Simulation summary

Compound & Symmetry & System & Functional & Remark & Result & experiment \\
\hline
HoPo & No. 139 & +1% biaxial strain parallel to (001) & DFT-HSE06 & - & calculated bandgap energy 0.00 eV & - \\
AsCl5 & No. 194 & - & DFT-r2SCAN & doubtful: it includes the strain energy of another functional's geometry & formation enthalpy -0.57 eV per atom & - \\
Ba2InGaO5 & No. 8 & +1% biaxial strain in (001), no Poisson relaxation & DFT-r2SCAN & - & electron effective mass 0.34 m₀ & - \\
AuZrPO5 & No. 15 & at the lattice parameters of AgZrPO5 & DFT-PBEsol & - & directionally averaged hole effective mass (harmonic mean) 2.851 m₀ & - \\
β-O & No. 166 & +1% biaxial strain parallel to (0001) & HSE06+D3 & - & max. atomic spin moment ms 0.831 Bohr magnetons; strain energy Es -0.705 meV atom⁻¹; average in-plane stress (tensile positive) 0.070 GPa & - \\
Ba3GeSe4 & No. 123 & - & DFT-HSE06 & - & energy at which optical absorption first reaches 10 per micrometre 2.012 eV; reflectance R at λ = 589 nm 33.70 %; refractive index at 589 nm 3.476; absorption index k at 589 nm 0.968; refractive index at 193 nm 2.084; absorption index k at 193 nm 1.228 & - \\
Ag4Zn5Al & P4/mmm & - & MACE-MPA-0 (machine-learned potential) & without LO-TO splitting & highest Γ-point phonon frequency 207 1/cm & - \\
Ga4Al4P5As3 & No. 156 & - & DFT-HSE06 & - & calculated bandgap energy 1.79 eV & - \\
HfSeTe & No. 24 & - & DFT-PBEsol & - & median ħω of optical transitions 3.688 eV & - \\
CuAgSb2O4 & No. 31 & - & MACE-MPA-0 (machine-learned potential) & doubtful: it relaxed to a cell whose proportions differ from the given one's by over 8% & K0 50 GPa & - \\
PtSi & No. 62 & at the lattice parameters of PuSi & DFT-PBEsol & - & average distance from each atom to its closest neighbor 2.386 Å; mean bond length between the Pt site and its 7 nearest neighbours 2.934 Å & - \\
Co3PtSe4S4 & No. 12 & at the lattice parameters of Co3NiSe4S4 & r²SCAN+rVV10 & - & average distance from each atom to its closest neighbor 2.276 Å; mean bond length between the Pt site and its 6 nearest neighbours 2.388 Å & - \\
WSTe & No. 10 & - & r²SCAN+rVV10 & - & density ρ 8.905 g/cm3; average distance from each atom to its closest neighbor 2.527 Å; unit-cell edge length a 5.713 Å; b-axis lattice constant 3.316 Å; lattice parameter c 6.895 Å; conventional unit-cell parameter β 101.3 deg & - \\
Ti2FeCo2 & Immm & +2% uniaxial strain along [001], other dimensions held & DFT-PBEsol & - & total magnetic moment per atom 0.29 μB per atom & - \\
C2H2N2O & No. 62 & - & r²SCAN+rVV10 & doubtful & electron effective mass 4.72 m₀ & - \\
Pd2CuSn & No. 59 & - & MS0 & - & calculated bandgap energy 0.00 eV & - \\
GeSi3C3Sn & No. 156 & [0001] axis strained uniaxially by -3% & DFT-r2SCAN & - & V/N 13.8 A^3/atom & - \\
RbCrTeO6 & P312 & at 10 GPa & DFT (LDA) & - & total magnetic moment per atom 0.11 μB per atom & - \\
Ti3RuZn2 & No. 123 & - & DFT-PBEsol & - & V/N 14.6 A^3/atom & - \\
AgTlRuF6 & No. 216 & - & DFT-PBEsol & - & formation enthalpy -1.53 eV per atom & - \\
Mn3AuN & No. 115 & - & DFT-r2SCAN & - & total magnetic moment per atom 0.00 μB per atom & - \\
Mo3Pd2 & No. 139 & - & DFT-r2SCAN & - & density ρ 10.99 g/cm3; average distance from each atom to its closest neighbor 2.683 Å; unit-cell edge length a 2.683 Å; lattice parameter c 21.02 Å; mean bond length between the Mo site and its 12 nearest neighbours 2.793 Å & - \\
Ga2Al2SbAs3 & P3m1 & - & MACE-MPA-0 (machine-learned potential) & - & polycrystalline shear modulus in the Voigt-Reuss-Hill approximation 28.95 GPa; isotropic Young's modulus in the Voigt–Reuss–Hill (VRH) scheme 75.33 GPa; single-crystal elastic constant C11 101.2 GPa; single-crystal elastic constant C12 46.45 GPa; single-crystal elastic constant C13 35.92 GPa; single-crystal elastic constant C33 129.7 GPa & - \\
SrZn3Ga & No. 107 & +0.75% biaxial strain parallel to (110) & v2-sregTM & - & D(E) averaged from about 0.2 eV below to about 0.2 eV above EF 0.451 states/eV per atom & - \\
FePtSi & No. 194 & - & PBEsol+DMFT & - & maximum PM-phase persistent d-shell moment 1.794 Bohr magnetons; largest unscreened (instantaneous) d-shell local moment 2.307 Bohr magnetons; ratio of the quasiparticle effective mass to the band mass 3.534 & - \\
GeSi5 & No. 164 & [0001] axis strained uniaxially by -2% & DFT-r2SCAN & - & V/N 20.2 A^3/atom & - \\
FeCu2 & Fmmm & +0.75% biaxial strain in the (001) plane & EAM (force field) & not the ground state & strain energy Es 0.360 meV atom⁻¹; average in-plane stress (tensile positive) 0.597 GPa & - \\
wurtzite ZnTe & P63mc & +3% biaxial strain in the (11-20) plane, other dimensions held & DFT-HSE06 & - & average distance from each atom to its closest neighbor 2.700 Å; shortest Te nearest-neighbour distance 2.700 Å; maximum first-shell Te–neighbour separation r_max 2.735 Å & - \\
Ni3Ag2PtCu9 & No. 8 & - & DFT-r2SCAN & - & D(E) averaged from about 0.4 eV below to about 0.4 eV above EF 0.552 states/eV per atom; degree of spin polarisation around EF -38.99 %; max. atomic spin moment ms 0.543 Bohr magnetons & - \\
InSe & P63/mmc & started as wurtzite & r²SCAN+D3(BJ) & - & calculated bandgap energy 0.00 eV & InSe (phase not stated): band gap 1.26 eV \\
Ti2Co4AlIr & No. 123 & - & optB86b-vdW & doubtful: it includes the strain energy of another functional's geometry & formation enthalpy -0.52 eV per atom & - \\
SnPbMg2Se2Te2 & No. 156 & -1% biaxial strain parallel to (0001) & DFT (LDA) & - & directionally averaged hole effective mass (harmonic mean) 0.493 m₀ & - \\